At the DFT-HSE06 level, an O vacancy with added H near the interface of amorphous SiO2 on amorphous InGaZnO4 (3.1 Å into the amorphous InGaZnO4 from interface 2) (remark: one site in one model; the passivant doesn't stay bonded at the defect; its depth differs with its charge; this method missed its lab check) shows an a$_{iso}$ (115In, atom with the most spin, q = +2) of 3631.0 MHz.